Computed values

Ca2Hf3O8 (space group C2/m) | r²SCAN | volume: 14.1 Å³/atom
B4MoSi (space group P6/mmm, No. 191) | WC (remark: doubtful: it includes the strain energy of another functional's geometry) | energy of formation: 0.10 eV/atom
HfP2V3 (space group I4mm, No. 107), biaxially strained by +0.75% in the (110) plane | HSE | lowest optical phonon at the zone centre (negative if imaginary): 111.0 cm⁻¹
B5GaP6 (space group P31m, No. 157) | PET-MAD-S 1.6 (machine-learned potential) | longitudinal speed of sound in a polycrystal: 9.799 km/s | transverse speed of sound in a polycrystal: 6.143 km/s | elastic Debye temperature: 859.2 K